Computed values

1. Si$_{0.5}$Ge$_{0.5}$(100)-(2×1) slab with every dimer atom bonded to a single F, etch step (*Ge)GeF3 + *Ge-F → *Ge + *Ge + GeF4(g) (GeF4 leaving, with a neighbour's F; once the site has reacted with 2 F2), 1.22 nm² supercell: r2SCAN+rVV10 (remark: this method missed its lab check on barriers; a higher saddle may lie on the way; one random arrangement of the alloy; the saddle covers only a later part of the step) activation energy E$_{a}$ 1.55 eV, overall energy barrier, desorption included (largest energy rise from any state to any later state) 1.66 eV
2. bare (100)-oriented germanium surface with asymmetric dimers in a primitive (2×2) pattern, N atom (in C8H24N4Ta; bonded to 2 C and Ta; N-C 1.44 to 1.46 Å, N-Ta 2.00 Å; one of 3 alike) of reacted Ta(NMe2)5 (split into C8H24N4Ta (on Ge) and C2H6N (on Ge)), adsorption density 0.78 nm⁻²: PBEsol ΔSCF on r2SCAN+rVV10 geometries (remark: not checked against measurements; other products may be lower) nitrogen 1s core-level binding-energy shift relative to N bonded to 2 C and Ta in gaseous Ta[N(CH3)2]5, mean of 5 atoms of this kind 0.11 eV
3. hydrolytic cleavage of the hafnium–oxygen bond of the HfO$_{2}$ model compound Hf(OH)$_{3}$-OHf(OH)$_{3}$ by H$_{3}$O⁺ in aqueous acid, extra explicit H2O: 2, etchant: 1 mol/L, reaction type: hydrolysis: r2SCAN-D4/SMD//B3LYP-D4 (remark: this method missed its lab check; includes the metal's uptake of water; the metal may hold too few waters; forms with a further bridge, which can be much lower, were left out) free energy of the pre-reaction complex with respect to the isolated reactants at 25 °C -102.3 kJ/mol, relative Gibbs free energy of the Hf–O cleavage TS at 25 °C (separated reactants = 0) -49.4 kJ/mol, product-complex free energy at 25 °C, referenced to the free reactants -60.4 kJ/mol
4. CH$_{3}$CH(CH$_{3}$)NC(CH$_{2}$)NCH(CH$_{2}$)CH$_{2}$ adsorbed on the NiSi (010) facet terminated by nickel and silicon (b axis shortest, c axis longest): optB88-vdW//rev-vdW-DF2 (remark: the same calculation in rev-vdW-DF2 missed its lab check) ΔE$_{form}$ with CH$_{4}$, NH$_{3}$ and H$_{2}$ gases as the energy reference 5.38 eV
5. clean Mo(110), band of the symmetric Mo-Si stretch of SiH bonded to four Mo (one mode per cell) at the reacting site after the step SiH2Cl* → SiH2* + Cl* (earlier: SiH2Cl2 dissociates at its bond to Cl), 1.1 nm² surface cell: PBEsol (remark: such values missed their lab check in r2SCAN+rVV10; the product may have lower forms) harmonic frequency ω 376 cm^-1
6. wurtzite ZnO with Li on 4.17% of the cation sites and Sc on 4.17% of the cation sites, stress-free, one quasi-random Zn44Li2Sc2O48 cell, uniform polarization reversal through the layered hexagonal structure: r2SCAN+rVV10 (remark: not checked against measurements) activation barrier for ferroelectric switching 80.0 meV per formula unit, E$_{reversed}$ − E$_{initial}$ (dopants fixed in place) -0.3 meV per formula unit, switched charge density along c divided by two (P$_{s}$) 83.8 μC/cm2
7. a-In-Ga-O (cation ratio In:Ga = 2:1), Ga atom (bonded to 4 O; to 5 O without the defect; 3.18 Å from the defect) at an O vacancy holding one H (charge -1; as H on metal; the missing O was bonded to 1 In and 2 Ga; nearest metals In at 1.7 Å, Ga at 1.9 Å, Ga at 2.4 Å, In at 3.2 Å and Ga at 3.4 Å): HSE06 on r2SCAN geometries (remark: such values missed their lab check; a learned potential made the glass; it may ionize in a larger cell; metals trap two of the electrons, and in HSE06 such forms are almost never as stable as charge +1; the sign means little, as η is near 1) ⁷¹Ga quadrupolar coupling constant C_Q -19.7 MHz
8. MoSi2 in I4/mmm, cleavage through a sheet of S on Si sites in the (001) plane, C11b structure, 2.44 S per nm² or 1 per 4 primitive cells of the plane, neutral cell, cut between atomic planes 1.33 Å apart, with Si outermost on both sides, with S on the relaxed surface after cleaving: r2SCAN WF (of the face with S) 4.6 eV
9. h-BN in P63/mmc, C on N's site next to O on N's site, at the measured lattice, charge +1, spin 1/2, about Cs symmetry, nucleus: N with 3 B at 1.42 to 1.46 Å, 2.52 Å from the atom with the most spin: HSE06 a$_{iso}$(¹⁴N) 0.89 MHz, nitrogen-14 anisotropic hyperfine parameter (A∥ − a)/2 1.48 MHz, ¹⁴N nuclear quadrupole coupling constant -0.55 MHz, quadrupolar asymmetry parameter η$_{Q}$ 0.56, net unpaired spin inside the atomic Voronoi polyhedron 0.028 electrons, net s-electron spin within the atom's projector augmented-wave sphere 0.001 electrons
10. H-doped cubic SrTiO$_{3}$ (Pm-3m) with 4.17% of the O sites substituted (2.1×10²¹ cm⁻³), neutral dopants in a periodic supercell, undoped r2SCAN lattice parameters, without SOC: HSE06 on r2SCAN geometries (remark: not checked against measurements) E$_{F}$ − E$_{C}$ 0.242 eV
11. rutile TiO$_{2}$ with 1 Ti replaced by Er and 1 by Ta in a supercell of 16 formula units, energetically most favorable arrangement found, stress-free monoclinic cell (Cm), referred to ideal rutile axes with a ≤ b: r2SCAN+rVV10 (remark: this method missed its lab check; the rutile cell can't hold a distortion that may lower it; functionals disagree on how polar it is; the cell is polar, so this may be a frozen ferroelectric's response; undoped rutile TiO2 comes out much too soft) frequency of the a-polarised soft phonon 27 cm^-1, frequency of the soft mode polarized along b 27 cm^-1, soft phonon frequency for polarization along c 76 cm^-1, soft-mode share of the a-axis lattice permittivity 0.47, soft-mode share of the b-axis lattice permittivity 0.47, relative contribution of the soft mode to the lattice dielectric constant along c 0.31
12. interstitial H near the amorphous SiO$_{2}$/β-Ga$_{2}$O$_{3}$($\bar{2}$01) interface, 0.1 Å into the β-Ga2O3 from interface 2, bonded to 1 O at charge +1, bonded to 1 Ga at charge -1: r2SCAN (remark: one site in one model; one charge is only metastable; its depth differs with its charge; the same calculation in HSE06 missed its lab check) (+1/-1) charge transition level above the VBM of β-Ga$_{2}$O$_{3}$ 3.16 eV
13. α-quartz SiO2 in P3221, Al on Si's site next to interstitial F, net spin 1 μB at charge -1 and 0 μB at charge -2: HSE06 (remark: it has rearranged away from the named sites; the pair isn't bound at some charges; such values missed their lab check) structural relaxation energy of the q = -1 state from the atomic positions of the q = -2 state 1.56 eV, Huang-Rhys parameter for charge state -1, from the relaxed geometry of charge state -2 32, effective harmonic phonon energy of the q = -1 potential energy curve in the -1/-2 configuration coordinate diagram 42 meV, structural relaxation energy of the q = -2 state from the atomic positions of the q = -1 state 2.10 eV, Huang-Rhys parameter for charge state -2, from the relaxed geometry of charge state -1 44, effective harmonic phonon energy of the q = -2 potential energy curve in the -1/-2 configuration coordinate diagram 42 meV
14. reaction Hf(CH3O)(MeCp)2(CH3)* → Hf(CH3O)(MeCp)2(CH2)* + H* on Hf/N-terminated HfN(100): optB88-vdW//rev-vdW-DF2 (remark: the same calculation in rev-vdW-DF2 missed its lab check) activation energy from the adsorbed reactant 1.07 eV, E$_{TS}$ − E(gas-phase reactant) -1.45 eV
15. SiHF(ads) → SiH(ads) + F(ads) on the Ir(100) surface: harmonic transition-state theory on RPBE//rev-vdW-DF2 lg(k$_{fwd}$/s⁻¹) at 200 °C -3.9, lg(k$_{fwd}$/s⁻¹) at 300 °C -1.1, lg(k$_{fwd}$/s⁻¹) at 400 °C 0.9, common logarithm of the rate constant of the back reaction in s⁻¹ per site, at 300 °C and unit coverages 2.2
16. bixbyite In2O3 in Ia-3, Te on O's site, net spin 1 μB at charge +5 and 0 μB at charge +4: r2SCAN (remark: one charge is never the lowest (negative U); it has rearranged away from the named sites; an unsure charge correction; one charge would lose its carrier to a band; the host also self-traps holes; such energies were too low in their lab check) E$_{opt}$ (vertical), hole photoionization to the valence band from charge +5 0.76 eV
17. MgO in Fm-3m, recoiling O atom, bonded to 6 Mg, 184-atom cell at 0 K, kicked along [0.63 1 -0.58], 40° from pointing at a bonded neighbour, on a line that passes 0.9 Å from the Mg atom 3.5 Å ahead, one trajectory after a recoil of 81 eV: r2SCAN molecular dynamics recoil atom kinetic energy after 28.02 fs 8.41 eV, recoil atom kinetic energy after 41.76 fs 2.48 eV, recoil atom kinetic energy after 61.56 fs 1.04 eV, recoil atom kinetic energy after 93.65 fs 1.43 eV, recoil atom kinetic energy after 138.86 fs 1.52 eV, recoil atom kinetic energy after 209.22 fs 0.75 eV
18. amorphous In-Ga oxide (In:Ga = 1:5), Ga atom (bonded to 5 O; 3.11 Å from the defect) at an O vacancy (charge +2; the missing O was bonded to 1 In and 2 Ga; nearest metals Ga at 2.4 Å, Ga at 2.6 Å, In at 2.6 Å, In at 3.0 Å and Ga at 3.1 Å): r2SCAN (remark: such values missed their lab check; a learned potential made the glass; includes a lasting rearrangement of the glass) ⁷¹Ga quadrupolar coupling constant C_Q -12.8 MHz, η$_{Q}$ 0.84
19. an N vacancy near the interface of Si2N2O on Si(001), 1.4 Å into the amorphous Si2N2O from interface 1, at a site bonded to 3 Si: r2SCAN (remark: one site in one model; one charge is only metastable; includes a wider rearrangement of the stack; the same calculation in HSE06 missed its lab check) energy of the +1/-1 charge transition level above the valence-band maximum of silicon 1.00 eV
20. reaction Rh(CH2CHCHCH2)(Cp)* → Rh(cyclo[CCHCHCHCH])(CH2CHCHCH2)* + H* on Rh(111) precovered with 10.2 O per nm², supercell area of 1.57 nm²: r2SCAN+rVV10//rev-vdW-DF2 (remark: the same calculation in rev-vdW-DF2 missed its lab check on clean surfaces' barriers; only an estimate, as no saddle converged; the slab's lower magnetic state isn't used) E$_{TS}$ − E(gas-phase reactant) -1.62 eV, change in apparent activation energy relative to the clean surface, both measured from the gas phase 1.13 eV
21. rearranged form of amorphous Al2O3 with F, one impact of a neutral 15 eV Ar atom, incident along the normal, on a line that passes 1.32 Å from F 0.7 Å above the top and 1.45 Å from Al 0.5 Å below the top, slab at 0 K, at the moment of the greatest force on the projectile: r2SCAN (remark: not checked against measurements; one trajectory, not a mean; a learned potential made the glass) potential energy referenced to the undisturbed surface and a distant projectile 5.45 eV
22. anatase TiO$_{2}$ in I4$_{1}$/amd, no. 141, nickel-for-titanium substitution (NiTi), charge -2, spin 1, about D2d symmetry, nucleus: Ni with 6 O at 2.01 to 2.09 Å, part of the defect and with the most spin: DD-PBE0 on HSE06 geometries net unpaired spin inside the atomic Voronoi polyhedron 1.692 electrons
23. GaN, phosphorus in an interstitial position (P$_\text{i}$), uncharged, spin moment 1 μ$_{B}$ per defect, 1e20 defects per cm³: r2SCAN + T-matrix and Boltzmann transport (remark: this method missed its lab check; leaves out scattering by the defect's spin or reorientation) average rate of phonon scattering by defects at 1 THz 0.22 ns⁻¹, average rate of phonon scattering by defects at 1.5 THz 1.3 ns⁻¹, average rate of phonon scattering by defects at 2 THz 5.5 ns⁻¹, average rate of phonon scattering by defects at 3 THz 74 ns⁻¹, average rate of phonon scattering by defects at 4 THz 130 ns⁻¹, average rate of phonon scattering by defects at 6 THz 89 ns⁻¹
24. Ni2AuSn4 in R-3m: r2SCAN+SOC + Boltzmann transport (remark: the same calculation in r2SCAN missed its lab check) a-axis phonon-limited resistivity at 373 K 10.5 μΩ·cm, phonon-limited electrical resistivity along c at 373 K 26.3 μΩ·cm, phonon-limited electrical resistivity at 373 K, averaged over directions 13.2 μΩ·cm